DFT (PBEsol) gives Y3Ni6Ga2 (space group Im-3m, cubic) (r2SCAN structure) a ρ₀λ product (constant mean free path approximation) of 24.0 ×10⁻¹⁶ Ω m².

r2SCAN meta-GGA gives La2TeI2 (space group R-3m, rhombohedral) (r2SCAN structure) (remark: without dispersion, so weakly bound layers or chains may lie too far apart) a product of bulk resistivity and electron mean free path for current along a, with constant mean free path of 24.2 ×10⁻¹⁶ Ω m², a c-axis ρ₀λ figure of merit in the constant-mean-free-path approximation of 7830 ×10⁻¹⁶ Ω m² and a ρ·λ (constant-MFP model, with ρ taken as 3/Tr σ) of 36.3 ×10⁻¹⁶ Ω m².

r2SCAN meta-GGA gives Li4RhH5 (space group I4/mmm, tetragonal) (r2SCAN structure) a product of bulk resistivity and electron mean free path for current along a, with constant mean free path of 19.6 ×10⁻¹⁶ Ω m², a c-axis ρ₀λ figure of merit in the constant-mean-free-path approximation of 15.7 ×10⁻¹⁶ Ω m² and a ρ·λ (constant-MFP model, with ρ taken as 3/Tr σ) of 18.1 ×10⁻¹⁶ Ω m².

HSE06 hybrid DFT gives C15 Laves phase BaPd2 (space group Fd-3m) (r2SCAN structure) a ρ₀λ product (constant mean free path approximation) of 54.5 ×10⁻¹⁶ Ω m².

DFT (PBEsol) gives V2B3 (space group Cmcm, orthorhombic) (remark: not checked against measurements) a product of bulk resistivity and electron mean free path for current along a, with constant mean free path of 10.6 ×10⁻¹⁶ Ω m², a ρλ along the b axis at constant λ of 13.0 ×10⁻¹⁶ Ω m², a c-axis ρ₀λ figure of merit in the constant-mean-free-path approximation of 7.81 ×10⁻¹⁶ Ω m² and a directionally averaged resistivity–mean free path product, constant-λ approximation of 10.0 ×10⁻¹⁶ Ω m².

HSE06 hybrid DFT gives BaHg (space group Pm-3m, cubic) (r2SCAN structure) a ρ₀λ product (constant mean free path approximation) of 14.9 ×10⁻¹⁶ Ω m².

LAK gives PdSn4 (space group Ccce, orthorhombic) (r2SCAN structure, axes c < a < b) a product of bulk resistivity and electron mean free path for current along a, with constant mean free path of 19.2 ×10⁻¹⁶ Ω m², a ρλ along the b axis at constant λ of 22.9 ×10⁻¹⁶ Ω m², a c-axis ρ₀λ figure of merit in the constant-mean-free-path approximation of 19.9 ×10⁻¹⁶ Ω m² and a ρ·λ (constant-MFP model, with ρ taken as 3/Tr σ) of 20.5 ×10⁻¹⁶ Ω m².

LAK gives K2Au3 (space group Immm, orthorhombic) (r2SCAN structure, axes a < b < c) a product of bulk resistivity and electron mean free path for current along a, with constant mean free path of 22.0 ×10⁻¹⁶ Ω m², a ρλ along the b axis at constant λ of 21.4 ×10⁻¹⁶ Ω m², a c-axis ρ₀λ figure of merit in the constant-mean-free-path approximation of 58.7 ×10⁻¹⁶ Ω m² and a ρ·λ (constant-MFP model, with ρ taken as 3/Tr σ) of 27.5 ×10⁻¹⁶ Ω m².

LAK predicts that CsCl-type LuCd (r2SCAN structure) has a ρ₀λ product (constant mean free path approximation) of 12.2 ×10⁻¹⁶ Ω m².

r²SCAN + SOC gives AuCd-type MoIr (remark: not checked against measurements; the phonons aren't converged) a product of bulk resistivity and electron mean free path for current along a, with constant mean free path of 7.47 ×10⁻¹⁶ Ω m², a ρλ along the b axis at constant λ of 6.31 ×10⁻¹⁶ Ω m², a c-axis ρ₀λ figure of merit in the constant-mean-free-path approximation of 8.62 ×10⁻¹⁶ Ω m² and a directionally averaged resistivity–mean free path product, constant-λ approximation of 7.35 ×10⁻¹⁶ Ω m².

DFT (PBEsol) gives HfCo2Si2 (space group I4/mmm) (r2SCAN structure) a product of bulk resistivity and electron mean free path for current along a, with constant mean free path of 16.2 ×10⁻¹⁶ Ω m², a c-axis ρ₀λ figure of merit in the constant-mean-free-path approximation of 8.17 ×10⁻¹⁶ Ω m² and a ρ·λ (constant-MFP model, with ρ taken as 3/Tr σ) of 12.2 ×10⁻¹⁶ Ω m².

r2SCAN meta-GGA predicts that Ba3Ge2N2 (space group P21/m, monoclinic) (r2SCAN structure, axes b < a < c) (remark: without dispersion, so weakly bound layers or chains may lie too far apart) has a ρ·λ (constant-MFP model, with ρ taken as 3/Tr σ) of 56.7 ×10⁻¹⁶ Ω m².